Calculated properties

a-SiO2 surface at a coverage of 4.1 F nm⁻², etch step (*O)2SiF2 + HF(g) + HF(g) → (*O)SiF3 + *OH + HF(g) (HF breaking the Si-O back bond, with a second HF as the proton's relay; once the site has reacted with 1 HF), 1.45 nm² slab cell, reaction at the Si with starting bonds of 1.56 and 1.57 Å to F and 1.60 and 1.60 Å to O, of which the 1.60 Å one is cleaved by RPBE//r²SCAN+rVV10 (remark: r2SCAN+rVV10 missed its lab check on barriers; a higher saddle may lie on the way; one patch of a glass that a learned potential made; one site of one small amorphous model; the surface is metastable, as it has a lower form) → activation barrier (from the adsorbed state) 0.97 eV, transition-state energy (relative to the separated reactants) 0.97 eV, reverse barrier (from the adsorbed products) 1.46 eV